Simulation summary

Calculations on MoNb₂Sb₃Te₄ (space group I-42m) with r²SCAN+rVV10 yield a calculated smallest direct band-gap energy Eg,dir of 0.67 eV.

With r²SCAN, we obtain for MnHg₂Te₃ (space group Imm2) a net magnetic moment μ of 0.00 μB per atom.

Calculations on Ca₂AsF₃ (space group P222₁) with r²SCAN yield a G-modulus of 33 GPa and an elastic modulus of 84 GPa.

Calculations on VMg₃S₄ (space group P4/mmm) with r²SCAN+rVV10 yield a calculated bandgap of 1.25 eV.

With r²SCAN+U, we obtain for FeMoO3 (space group C2/m) a G-modulus of 51 GPa and an elastic modulus of 137 GPa.

With r²SCAN+rVV10, we obtain for Si₂OS₃ (space group R-3) a G-modulus of 14 GPa and an elastic modulus of 36 GPa.

Calculations on TlNi₂Fe₆LaSb₂₄ (space group R-3) (temperature: 300) with Boltzmann equation in r²SCAN yield a κl,avg at room temperature (r²SCAN) of 2.34 W/m·K, a κ_lat along the lowest-conductivity axis (T = 300 K, BTE, r²SCAN) of 2.23 W/m·K, a κph anisotropy ratio (max/min, 300 K, r2SCAN-BTE) of 1.14, an average frequency-normalised phonon linewidth at room temperature (Boltzmann transport, r2SCAN) of 0.80 % and a proportion of κL due to wave-like phonon tunnelling at room temperature (Boltzmann equation, r2SCAN) of 10.00 %.

With r²SCAN's bands fitted to HSE06's (with spin-orbit coupling), we obtain for ordered GeTe₀.₇₅Se₀.₂₅ (space group R3m) (temperature: 900, bands: hse06, carriers: electrons, doping: 19) an electronic band gap used (HSE06 hybrid functional, spin-orbit effects included) of 0.57 eV.